Calculated properties

Crystal, Space group, Case, Theory, Remark, Result
amorphous In-Zn oxide (In:Zn = 5:1), -, "O atom (bonded to 4 In at 2.13 to 2.23 Å), defect-free, quenched sample 7", LAK on r2SCAN geometries, "such values missed their lab check; a learned potential made the glass; the sign means little, as η is near 1", quadrupole coupling C_Q of ¹⁷O 2.21 MHz
wurtzite gallium mononitride, -, "(As_N–Be_Ga) defect complex, charge 0, spin 1/2, about Cs symmetry, nucleus: Ga with 4 N at 1.94 to 1.95 Å, 4.77 Å from the atom with the most spin, mean of 2 alike", HSE06, "the sign means little, as η is near 1", quadrupole coupling eQVzz/h of ⁶⁹Ga 3.20 MHz; field-gradient asymmetry η 0.97
intermediate 1 for oxidative attack of Br2 on the In-N bond of InCl2(H2O)-NH2 (InN model cluster) in aqueous solution, -, "3 further explicit waters, etchant at 1 mol/L, multistep oxidation; at this point: with the bond whole and no new group other than water on the metal", ωB97M-V/SMD//B3LYP-D4, -, In-N Wiberg bond order (bond to the leaving group) 0.36; intrinsic atomic orbital charge on the central In 1.32 e; intrinsic atomic orbital charge on the leaving N -0.76 e
N2 adsorbed on Ir(111) precovered with 1.9 (MeCp) per nm², -, 1.61 nm² cell, optB88-vdW//rev-vdW-DF2, the same calculation in rev-vdW-DF2 missed its lab check on clean surfaces; the clean surface's cell may differ in width, change in adsorption energy from the clean surface (positive if weaker) 0.03 eV
amorphous In-Zn oxide (In:Zn = 1:5), -, "O atom (bonded to 4 Zn; 3.29 Å from the defect) at an O vacancy with one H 3.5 Å away (charge -1; as H on metal; the missing O was bonded to 1 In and 3 Zn; the metals nearest to the vacant site are In at 1.6 Å, Zn at 1.9 Å, Zn at 2.6 Å, Zn at 2.6 Å and Zn at 3.0 Å)", LAK on r2SCAN geometries, "such values missed their lab check; a learned potential made the glass; metals trap two of the electrons, and in HSE06 such forms are almost never as stable as charge +1; includes a lasting rearrangement of the glass", quadrupole coupling C_Q of ¹⁷O 1.37 MHz
reaction Mo(N(CH3)2)* → Mo* + N(CH3)2* on Mo/Si-terminated tetragonal MoSi2(110), -, -, optB88-vdW//rev-vdW-DF2, this method puts whole depositions too far uphill, reaction energy (each species adsorbed separately) 0.60 eV
isolated Nb adatom on the bare MgO(100) surface, -, -, transition-state theory on PBEsol with r2SCAN+rVV10's prefactor, the same calculation in r2SCAN+rVV10 missed its lab check on barriers, rate per path of hopping in the easiest direction (25 °C) 28 s⁻¹; rate per path of hopping in the easiest direction (100 °C) 3500 s⁻¹; rate per path of hopping in the easiest direction (250 °C) 850000 s⁻¹; rate per path of hopping in the easiest direction (400 °C) 1.8e+07 s⁻¹
WBr5* + H* → WBr4* + HBr* step on Si-terminated WSi2(112) (tetragonal phase) at 7.2 nm⁻² H precoverage, -, 1.24 nm² cell, rev-vdW-DF2, "the barrier may be too high, as the path starts above the reactants' lowest state; the layer rearranges into a higher form than its reference, and a lower one may exist", W-Br distance in the transition state (breaking bond) 3.51 Å; Br-H distance in the transition state (forming bond) 1.50 Å; magnitude of the transition state's imaginary frequency (rigid slab) 52 cm-1; net Bader charge on the adsorbate in the transition state -0.64 e; zero-point correction to the forward barrier -0.07 eV
gaseous Cu(hfac)2, -, name: bis(hexafluoroacetylacetonato)copper, B2GP-PLYP-D3(BJ)//ωB97X-D3(BJ), not checked against measurements; the double hybrid and the other functionals disagree, vertical electron affinity 2.71 eV
p(2×2) asymmetric-dimer phase of clean Si0.5Ge0.5(100), -, "C atom (bonded to 3 H and C; one of 2 alike) of intact adsorbed acetylacetone (enol), coverage 0.82 per nm²", r2SCAN ΔSCF on r2SCAN+rVV10 geometries, one random arrangement of the alloy, "core-level C 1s binding energy (from the vacuum level of the adsorbate-free surface, calibrated to one measured line) 289.63 eV"
fluorinated anatase TiO2 (001) surface bearing 4.7 terminal F/nm², -, "etch step *TiF + HF(g) → *TiF-F + H (on 1 O) (HF splitting its H-F bond), 1.28 nm² cell", r2SCAN+rVV10, not checked against measurements; a higher saddle may lie on the way; the saddle covers only a later part of the step; the saddle covers only part of the step, reverse barrier 0.76 eV
wurtzite zinc monoxide, P6_3mc, "(Ag_Zn–Va_O) defect complex, charge 0, spin 1/2, about Cs symmetry, nucleus: O with 4 Zn at 1.94 to 2.00 Å, 4.35 Å from the atom with the most spin, mean of 2 alike", r2SCAN on HSE06 geometries, this charge is never the stable one, quadrupole coupling eQVzz/h of ¹⁷O -0.79 MHz; net spin on the atom (in its Voronoi cell) 0.025 electrons
a bilayer of BiTeI (Te-Bi-I from the bottom) in AbC AbC stacking, -, "sites lettered from the bottom, anions in capitals", rev-vdW-DF2, not checked against measurements, electrostatic potential step (vacuum above minus below) -802.7 mV; interlayer shear mode of rigid layers 12.7 cm-1; interlayer breathing mode of rigid layers 21.0 cm-1
diamond cubic elemental silicon, -, "(Sb_Si–C_i) defect complex, net spin 0 μB at charge +1 and 1 μB at charge 0", DD-r2SCAN, -, mass-weighted displacement ΔQ between the charge states (+1/0) 1.96 amu^½ Å; largest displacement of an atom between the charge states (+1/0) 0.30 Å
Si vacancy near the SiO2/4H-SiC(1-100) interface, -, "2.8 Å into the 4H-SiC from interface 1, at a site bonded to 4 C", HISS, one site in one model; one charge is only metastable; the same calculation in HSE06 missed its lab check, transition level above valence band of 4H-SiC (-3/-4) 4.03 eV
zircon (ZrSiO4), -, "(F_O–Va_Si) defect complex, charge 0, spin 1/2, about Cs symmetry, nucleus: Si with 4 O at 1.62 to 1.63 Å, 3.38 Å from the atom with the most spin", DD-PBE0 on HSE06 geometries, -, net spin on the atom (in its Voronoi cell) 0.000 electrons